formula & symmetry & case & method & remark & result \\
\hline
Al$_{5}$IrTi$_{4}$ & P4/mmm & - & PET-OMat-S (machine-learned potential) & without LO-TO splitting & ω$_{max}$(Γ) 358 cm-1 \\
Cd1 Cs1 F5 Na2 & Immm & - & DFT-PBEsol & - & formation energy -2.50 eV/atom \\
CaF$_{6}$Si & R-3 & under uniaxial strain of +2% in the [0001] direction & DFT (r2SCAN) & doubtful: it relaxed to a cell whose proportions differ from the given one's by over 8% & mean atomic volume 13.1 A^3/atom \\
O$_{6}$SnSr$_{2}$Zr & P4/mmm & - & hybrid DFT (HSE06) & - & optical absorption threshold at 10 per micron 6.158 eV; reflectance R at λ = 589 nm 9.769 %; real part of the complex refractive index at 589 nm 1.909; extinction coefficient k at 589 nm 0.000; real part of the complex refractive index at 193 nm 2.474; extinction coefficient k at 193 nm 0.263 \\
Y6Ir4AgAu & I4/mmm & on the lattice of Y6Cu4AgAu & DFT-PBEsol & - & mean nearest-neighbour distance 2.967 Å; avg. NN distance at the Ir site (14 neighbors) 3.177 Å \\
HfN$_{4}$Ru$_{2}$Zr & P3m1 & - & HSE06+D3(BJ) & - & calculated E$_{g}$ 0.00 eV \\
Pt$_{5}$Sc & P6/mmm & - & DFT-PBEsol & - & mean atomic volume 17.2 A^3/atom \\
anticotunnite Li$_{2}$O & - & -1.5% biaxial strain parallel to (100) & GLLB-SC & - & calculated minimum direct band gap 9.936 eV \\
BaBiCsHg & F-43m & in the RbBaHgBi lattice & hybrid DFT (HSE06) & - & mean nearest-neighbour distance 3.719 Å; avg. NN distance at the Cs site (8 neighbors) 3.719 Å \\
SrCdF4 & Cmcm & - & DFT-PBEsol & - & formation energy -2.94 eV/atom \\
CoFeGa$_{2}$Ir$_{2}$Mn$_{2}$ & P-4m2 & - & DFT-PBEsol & - & mean atomic volume 12.5 A^3/atom \\
NaBa2O6At & Fm-3m & - & hybrid DFT (HSE06) & - & calculated minimum direct band gap 2.892 eV \\
Pd$_{6}$RhV & P4/mmm & - & SevenNet-l3i5 (machine-learned potential) & - & bulk modulus K 173 GPa \\
Si$_{4}$TiW & P4/nmm & - & DFT-PBEsol & - & mean atomic volume 13.6 A^3/atom \\
InB3N4 & Cm & - & rev-vdW-DF2 & - & ρ$_{calc}$ 4.117 g/cm^3; mean nearest-neighbour distance 1.544 Å; unit-cell edge length a 6.589 Å; lattice parameter b 2.639 Å; c-axis lattice parameter 9.706 Å; conventional-cell β 103.7 degrees \\
SbSe$_{3}$Te & P2$_{1}$/m & under 6 GPa & DFT (r2SCAN) & - & unit-cell edge length a 6.191 Å; lattice parameter b 3.796 Å; c-axis lattice parameter 10.67 Å; ρ$_{calc}$ 6.449 g/cm^3; mean nearest-neighbour distance 2.676 Å \\
OSe$_{2}$VY & C2/m & magnetic moments reversed on every other (001) plane & BEEF-vdW & - & electronic density of states near the Fermi level (within about 0.2 eV) 0.664 states/eV per atom; largest on-site spin moment 1.827 Bohr magnetons \\
C$_{4}$H$_{10}$Br$_{2}$CuN$_{10}$ & P-1 & - & r2SCAN+D3(BJ) & doubtful & electron effective mass m* 6.28 m_0 \\
Fe$_{3}$Ni$_{3}$Pt$_{4}$Ru$_{2}$ & P2/m & - & PET-OMat-S (machine-learned potential) & not the ground state & mean atomic volume 13.2 A^3/atom \\
Mg2AgAl & P63/mmc & on the lattice of Mg2CuAl & MS-PBEl & - & calculated E$_{g}$ 0.00 eV \\
Mo$_{2}$NbW$_{4}$ & Cm & +1.5% biaxial strain parallel to (001) & DFT (r2SCAN) & - & electronic density of states near the Fermi level (within about 0.2 eV) 0.380 states/eV per atom; strain energy per atom 10.10 meV per atom; average in-plane stress (σ$_{xx}$ + σ$_{yy}$)/2 (tensile > 0) 6.799 GPa \\
CoNi$_{2}$Sn$_{3}$ & P-3m1 & in the CoNi$_{2}$Al$_{3}$ lattice & vdW-DF-cx+SOC & - & electronic density of states near the Fermi level (within about 0.2 eV) 0.264 states/eV per atom \\
AlMo & C2/m & - & DFT-PBEsol & - & electronic density of states near the Fermi level (within about 0.2 eV) 0.621 states/eV per atom; Voigt–Reuss–Hill shear modulus 75.79 GPa; modulus of elasticity (Hill average) 199.5 GPa; Poisson's ratio (Voigt–Reuss–Hill average) 0.316; longitudinal sound speed in the polycrystalline material 6.440 km s⁻¹; polycrystalline transverse sound velocity 3.340 km s⁻¹ \\
BSn$_{3}$Zr$_{5}$ & P6$_{3}$/mcm & - & DFT (r2SCAN) & - & unit-cell edge length a 8.552 Å; c-axis lattice parameter 5.831 Å; ρ$_{calc}$ 7.401 g/cm^3; mean nearest-neighbour distance 2.722 Å \\